crystal; symmetry; case; functional; remark; result
cubic HfTaReZn; F-43m; -; MACE-MPA-0 (machine-learned potential); -; bulk modulus 173 GPa
Mg7V; I4/mmm; +1.2% biaxial strain in the (110) plane; PET-OMat-S (machine-learned potential); doubtful; "energy relative to the unstrained cell 0.391 meV/atom; mean in-plane stress, positive in tension 0.151 GPa"